First-principles data

We ran transition-state theory on HSE06-D3(BJ)//r2SCAN+rVV10 on bis(ethylcyclopentadienyl)ruthenium adsorbed on a full inhibitor layer of methanesulfonic acid (bound by MeSO3H + OH* → CH3SO3* + H2O; 0.7 per nm²) on methylated amorphous SiO2 (a model of SiOCH), with 2.8 Si-CH3 and 1.4 OH per nm² (1.45 nm² cell, gas at 10 Pa) (remark: not checked against measurements; one patch of a glass that a learned potential made; the slab may have a lower form; with estimated vibrations) and found that its log10 of the equilibrium fractional coverage by the intact molecule at 250 °C, ignoring reactions is -7.8.
We ran transition-state theory on r2SCAN+rVV10 on MoCl5 adsorbed on a full inhibitor layer of (dimethylamino)trimethylsilane (bound by SiMe3(NMe2) → SiC5H14N* + ½ H2; 2.0 per nm²), less one molecule per cell, on Mo (110), bare (1.54 nm² cell, gas at 10 Pa) (remark: not checked against measurements; with estimated vibrations) and found that its log10 of the equilibrium fractional coverage by the intact molecule at 400 °C, ignoring reactions is 0.0.
We ran transition-state theory on rev-vdW-DF2//r2SCAN+rVV10 on Mo(CO)6 adsorbed on a full inhibitor layer of aniline (bound by aniline + OH* → C6H6N* + H2O; 4.5 per nm²), less one molecule per cell, on amorphous Al2O3 surface bearing 7.2 OH groups per nm² (1.11 nm² cell, gas at 10 Pa) (remark: not checked against measurements; one patch of a glass that a learned potential made; the slab has a lower form; with estimated vibrations) and found that its log10 of the equilibrium fractional coverage by the intact molecule at 250 °C, ignoring reactions is -9.4.
We ran transition-state theory on ωB97M-V//r2SCAN+rVV10 on bis(ethylbenzene)molybdenum adsorbed on a full inhibitor layer of butanal (bound by butanal → C4H8O*; 0.9 per nm²) on amorphous Si3N4 with 4.3 NH2 and 4.3 NH per nm² (1.16 nm² cell, gas at 10 Pa) (remark: not checked against measurements; crowded by its periodic images; one patch of a glass that a learned potential made; the slab has a lower form; with estimated vibrations) and found that its log10 of the equilibrium fractional coverage by the intact molecule at 250 °C, ignoring reactions is -2.8.
When WF6 adsorbed on a full inhibitor layer of acetylacetone (enol) (bound by Hacac → C5H7O2* + ½ H2; 3.4 per nm²) on TiN(100) (clean surface) (1.78 nm² cell, gas at 10 Pa) is calculated with transition-state theory on r2SCAN+rVV10 (remark: not checked against measurements; each molecule is taken to wait as the bound ion; its electronic state is in doubt; the adsorbed precursor is ionized, so this holds only at about one per cell; with estimated vibrations), the log10 of the equilibrium fractional coverage by the intact molecule at 400 °C, ignoring reactions is -2.8.
When MoCl5 adsorbed on a full inhibitor layer of methanethiol (bound by MeSH → CH3S* + ½ H2; 8.1 per nm²), less one molecule per cell, on W (110), bare (1.48 nm² cell, gas at 10 Pa) is calculated with transition-state theory on r2SCAN+rVV10 (remark: not checked against measurements; each molecule is taken to wait as the bound ion; the adsorbed precursor is ionized, so this holds only at about one per cell; the reference layer relaxed to a lower form; with estimated vibrations), the log10 of the equilibrium fractional coverage by the intact molecule at 400 °C, ignoring reactions is 0.0.
We ran transition-state theory on rev-vdW-DF2//r2SCAN+rVV10 on tricarbonyl(trimethylenemethane)ruthenium adsorbed on a full inhibitor layer of butanethiol (bound by BuSH + OH* → C4H9S* + H2O; 3.3 per nm²) on amorphous HfO2 with 6.7 OH per nm² (1.19 nm² cell, gas at 10 Pa) (remark: not checked against measurements; one patch of a glass that a learned potential made; with estimated vibrations) and found that its log10 of the equilibrium fractional coverage by the intact molecule at 250 °C, ignoring reactions is -9.2.
We ran transition-state theory on optB88-vdW//r2SCAN+rVV10 on (1-ethyl-1,4-cyclohexadiene)(ethylbenzene)ruthenium adsorbed on a full inhibitor layer of ethanol (bound by EtOH → C2H5O* + ½ H2; 5.7 per nm²) on bare Ru(0001) (1.57 nm² cell, gas at 10 Pa) (remark: not checked against measurements; with estimated vibrations) and found that its log10 of the equilibrium fractional coverage by the intact molecule at 250 °C, ignoring reactions is -6.7.
We ran transition-state theory on HSE06-D3(BJ)//r2SCAN+rVV10 on tetrakis(dimethylamido)hafnium adsorbed on a full inhibitor layer of bis(dimethylamino)dimethylsilane (bound by SiMe2(NMe2)2 + H* → SiC4H12N* + C2H7N; 1.4 per nm²) on native copper oxide modeled as Cu2O(100) with 5.6 bridging OH nm⁻² (1.43 nm² cell, gas at 10 Pa) (remark: not checked against measurements; with estimated vibrations) and found that its log10 of the equilibrium fractional coverage by the intact molecule at 250 °C, ignoring reactions is -6.4.